DFT results

gas-phase silylation reaction InF3 + SiHCl3 → In(SiCl3)F2 + HF / ωB97M-V//ωB97X-D3(BJ) / quantum tunnelling correction factor at 100 °C from the Eckart model for the highest transition state 1.1 / quantum tunnelling correction factor at 200 °C from the Eckart model for the highest transition state 1.1 / quantum tunnelling correction factor at 300 °C from the Eckart model for the highest transition state 1.1 / quantum tunnelling correction factor at 400 °C from the Eckart model for the highest transition state 1
clean GaN(10-10) surface, surface Ga atom (bonded to 3 N, and to Cl of the adsorbate; 0.1 Å below the adsorbate-free surface's top heavy atom; one of 2 alike) beside intact adsorbed ZrCl4, coverage 1.01 per nm² / HSE06 ΔSCF on r²SCAN+rVV10 geometries (remark: its lab check passed, but had no case like this; its calibration, in a metal, may not carry over) / Ga 2p3/2 BE (vs. E_vac of the adsorbate-free surface, one-point calibration to experiment) 1122.56 eV
the transition state of the gas-phase ligand exchange NiCp(NO) + AlCl3 → NiCl(NO) + AlCpCl2, singlet path, step 1 of 2 / ωB97X-D3(BJ) (remark: spin-contaminated) / imaginary frequency magnitude 56 cm⁻¹ / internuclear distance R(Ni–Al) of the additional bond between the two reactant fragments 2.76 Å / MBO(Ni–Al) for the additional bond between reactants 1 and 2 0.13 / Hirshfeld charge of the first reactant fragment 0.29 e / absolute net spin population of the first-reactant fragment 0.01
dissociation of CoH(PF3)4* into CoH(PF3)3* and PF3* on the Co/Si-terminated CoSi(100) surface precovered with 15.4 Si atoms per nm², 1.56 nm² cell / RPBE//rev-vdW-DF2 (remark: the layer is metastable; a lower path, on which other bonds change too, may exist; the reactant is unbound in this method, so this means little) / activation energy from the adsorbed reactant 1.64 eV